WC run on Nb2RuMo (space group Pmmm) finished: DOS within ~0.2 eV of E_F = 0.777 states/eV per atom, average v_F = 3.995 10⁵ m/s
optB88-vdW run on PbGe2Br6 (space group C2/m) finished: average electron effective mass = 0.40 m_e
HSE06 run on LaCN2F (space group Cmcm) finished: theoretical lowest direct band-gap energy E_dir = 3.966 eV
MACE-MPA-0 (machine-learned potential) run on Ta2Ti3Ni (space group R-3m) finished: VRH shear modulus G = 54.22 GPa, Young's modulus (Voigt–Reuss–Hill average) = 143.5 GPa, elastic stiffness coefficient c11 = 193.9 GPa, elastic stiffness coefficient c12 = 75.60 GPa, elastic stiffness coefficient c13 = 116.5 GPa, elastic stiffness coefficient c33 = 243.1 GPa
PBEsol run on Sr2MnMgO2Se2 (space group Cm) (remark: doubtful) finished: average electron effective mass = 1.44 m_e
MACE-MPA-0 (machine-learned potential) run on Sr2CN2ClBr (space group Cm) (remark: without LO-TO splitting) finished: highest optical phonon frequency at Γ = 2014 cm⁻¹
PBEsol run on eta-AuSn4 (space group Ccce), -1.6% biaxial strain in the (010) plane (remark: doubtful) finished: strain energy = 2.840 meV/atom
PBEsol run on V2Ir3Mg (space group P4/mmm), on the lattice of V2Ir3Al finished: DOS within ~0.2 eV of E_F = 0.897 states/eV per atom, intraband plasma frequency ω_p (isotropic average) = 6.024 eV, intraband plasma frequency ω_p (E ∥ ab) = 6.372 eV, c-axis Drude plasma frequency = 5.258 eV, direction-averaged ρλ = 7.155 10⁻¹⁶ Ω m², resistivity–mean free path product in the basal plane = 6.153 10⁻¹⁶ Ω m²
PBEsol run on NbIrTiAl (space group F-43m) (remark: not the ground state; without LO-TO splitting) finished: highest optical phonon frequency at Γ = 312 cm⁻¹
DD-PBE0 run on KN3 (space group R-3m) finished: theoretical lowest direct band-gap energy E_dir = 8.055 eV
HISS run on MgCdSc8Zr2 (space group I4/mmm) finished: mean atomic volume = 24.2 Å3/atom
SCAN+rVV10 run on TaW7 (space group P4/mmm) (remark: doubtful) finished: DOS within ~0.2 eV of E_F = 0.342 states/eV per atom